According to r2SCAN+U+rVV10, monoclinic MgCo$_{2}$Cl$_{6}$ [C2/m, No. 12] has a distance between the nearest cobalt and chlorine atoms of 2.25 Å and a distance between the nearest magnesium and chlorine atoms of 2.43 Å.
According to DFT-r2SCAN, hexagonal SrCu$_{2}$Ga$_{3}$ [P6/mmm, No. 191] has a distance between the nearest copper and gallium atoms of 2.58 Å and a distance between the nearest strontium and copper atoms of 3.15 Å.
At the r2SCAN+rVV10 level, cubic Rb$_{4}$PbGe$_{3}$Br$_{12}$ [Im$\bar{3}$m, No. 229] shows a distance between the nearest germanium and bromine atoms of 2.68 Å, a distance between the nearest lead and bromine atoms of 2.89 Å and a distance between the nearest rubidium and bromine atoms of 3.93 Å.
According to r2SCAN+rVV10, Na3USb3Se8 [R-3m] has a distance between the nearest uranium and selenium atoms of 2.85 Å, a distance between the nearest antimony and selenium atoms of 2.87 Å and a distance between the nearest sodium and selenium atoms of 2.99 Å.